{"compound": "tetragonal Zr4CN3(110) surface", "space_group": "P4/mmm, no. 123", "system": "4.6 Å thick layer", "method": "HSEsol", "work function Φ [eV]": 2.3}
{"compound": "hexagonal Mg3Pt2PdGa3(10-10) surface", "space_group": "P-62m, no. 189", "system": "12.0 Å thick layer", "method": "HSE06", "work function Φ [eV]": 4.0}
{"compound": "thulium", "system": "thin (001)-oriented layer, ca. 8 Å thick, outermost thulium exchanged for lanthanum", "method": "PBEsol+U", "remark": "doubtful", "density of states N(E) averaged over approximately EF ± 0.2 eV [states/eV per atom]": 2.422, "spin polarization near the Fermi level [%]": -9.81}
{"compound": "orthorhombic BaInSb(100) surface", "space_group": "Pnma, no. 62", "system": "8.2 Å thick layer", "method": "HSEsol", "remark": "doubtful: it includes the strain energy of another functional's geometry", "E_surf [J/m2]": 0.7}
{"compound": "Ta2CrS5Se", "space_group": "Cm", "method": "rVV10", "remark": "without LO-TO splitting", "top zone-centre optical mode [cm^-1]": 378}
{"compound": "tetragonal strontium lanthanum gallate(100) surface", "space_group": "I4mm, no. 107", "system": "3.8 Å thick layer", "method": "HSE12", "remark": "doubtful: it includes the strain energy of another functional's geometry", "E_surf [J/m2]": 0.9}
{"compound": "monoclinic ordered GeS0.5Se0.5", "space_group": "P2_1/c, no. 14", "system": "2D sheet, layer count 2", "method": "HSE12", "EA [eV]": 3.2}
{"compound": "rhombohedral Tl2ZrBr6", "space_group": "R-3, no. 148", "system": "2D sheet, layer count 2", "method": "HISS+SOC", "calculated energy band gap [eV]": 4.0}
{"compound": "MnSeTe", "space_group": "P3m1", "system": "sheet, 2 layers", "method": "SCAN+rVV10", "total magnetic moment per atom [μB per atom]": 1.0}
{"compound": "monoclinic YSc5InN7", "space_group": "Cm, no. 8", "system": "neutral N vacancy (site 2 of 7), pure-element reservoirs, 28-atom supercell", "method": "r2SCAN+D3(BJ)", "formation energy E_f [eV]": 3.4}
{"compound": "tetragonal Mg3Ga2Si3N8", "space_group": "P-4, no. 81", "system": "neutral Mg antisite on the Ga site (site 2 of 2), pure-element reservoirs, 32-atom supercell", "method": "PBEsol", "formation energy E_f [eV]": 0.5}
{"compound": "trigonal TiMoSe2Te2", "space_group": "P3m1, no. 156", "system": "Te-site I (next to 3 Mo), I doping level: 25%", "method": "SCAN", "density of states N(E) averaged over approximately EF ± 0.4 eV [states/eV per atom]": 0.595}
{"compound": "tetragonal ScRuFe2C", "space_group": "P4/mmm, no. 123", "method": "HSEsol", "density of states N(E) averaged over approximately EF ± 0.4 eV [states/eV per atom]": 0.428, "spin polarization near the Fermi level [%]": -14.88, "max. atomic spin moment ms [Bohr magnetons]": 2.651}
{"compound": "Mn3WFe2B4", "space_group": "Amm2", "method": "SevenNet-l3i5 (machine-learned potential)", "Hill shear modulus [GPa]": 103.9, "E_VRH [GPa]": 274.5, "maximum phonon frequency at Γ (simulation cell) [cm^-1]": 692.0, "E_mix (ref. Mn2FeB2 and W2FeB2, both P4/mbm) [meV/atom]": 10.10, "Voigt-Reuss-Hill Poisson ratio ν_VRH": 0.321, "polycrystalline longitudinal elastic wave velocity vl [km s⁻¹]": 6.581}
{"compound": "YRu4As2P10", "space_group": "P1", "method": "SevenNet-l3i5 (machine-learned potential)", "Hill shear modulus [GPa]": 46.77, "E_VRH [GPa]": 127.7, "maximum phonon frequency at Γ (simulation cell) [cm^-1]": 405.9, "E_mix (ref. YRu4P12 and YRu4As12, both Im-3) [meV/atom]": 1.968, "Voigt-Reuss-Hill Poisson ratio ν_VRH": 0.365, "polycrystalline longitudinal elastic wave velocity vl [km s⁻¹]": 6.147}
{"compound": "zincblende zinc selenide", "system": "Zn-site Rh, on 1 of 16 sublattice sites", "method": "r2SCAN+D3(BJ)", "total spin moment ms of the cell [Bohr magnetons]": 3, "max. atomic spin moment ms [Bohr magnetons]": 1.720}
{"compound": "HfPdNiAl", "space_group": "P63mc", "system": "(10-10) surface, 10.8 Å film", "method": "PBEsol", "work function Φ [eV]": 4.0}
{"compound": "monoclinic CoCrP2", "space_group": "P2_1/m, no. 11", "method": "PBEsol", "mean atomic volume [Å³/atom]": 11}
{"compound": "trigonal RhPd", "space_group": "P3m1, no. 156", "method": "HSE06", "remark": "doubtful: it includes the strain energy of another functional's geometry", "E_form [eV per atom]": 0.1}
{"compound": "orthorhombic SrAuGa2Sn(100) surface", "space_group": "Imm2, no. 44", "system": "6.5 Å thick layer", "method": "mBEEF", "remark": "doubtful", "density of states N(E) averaged over approximately EF ± 0.2 eV [states/eV per atom]": 0.575}
{"compound": "tetragonal ordered In0.2Al0.8P", "space_group": "I-4m2, no. 119", "system": "In-site Sn, on 1 of 5 sublattice sites", "method": "r2SCAN", "substitution energy [eV]": 1.7}
{"compound": "monoclinic Au2Cu8Si(100) surface", "space_group": "C2/m, no. 12", "system": "6.3 Å thick layer", "method": "r2SCAN", "density of states N(E) averaged over approximately EF ± 0.2 eV [states/eV per atom]": 0.375}
{"compound": "Ni6Ge2Si", "space_group": "P-62m", "system": "(10-10) surface, 5.6 Å film", "method": "MACE-MPA-0 (machine-learned potential)", "E_surf [J/m2]": 1.8}
{"compound": "rhombohedral Sc4PdNi2Zn(10-10) surface", "space_group": "R-3m, no. 166", "system": "6.5 Å thick layer", "method": "HSEsol", "remark": "doubtful: it includes the strain energy of another functional's geometry", "E_surf [J/m2]": 1.6}